{"formula": "SO2", "sg": "Aea2", "expt.": "SO2 (phase not stated): density 1.928 g/cm³ (82 K)", "xc": "r2SCAN+D4", "density [g/cm³]": 2.03, "energy above competing phases [meV/atom]": -36}
{"formula": "Sr2CoH5", "sg": "I4mm", "xc": "r2SCAN", "density [g/cm³]": 3.88, "energy above competing phases [meV/atom]": 36, "cohesive energy [eV/atom]": 3.03}
{"formula": "RuIrO4", "sg": "I4_1md", "xc": "r2SCAN", "density [g/cm³]": 9.38, "cohesive energy [eV/atom]": 5.21, "states at Fermi level [per eV per atom]": 0.226}
{"formula": "Li3BO3", "sg": "P63/m", "xc": "r2SCAN", "density [g/cm³]": 2.23, "energy above competing phases [meV/atom]": 67, "cohesive energy [eV/atom]": 5.13}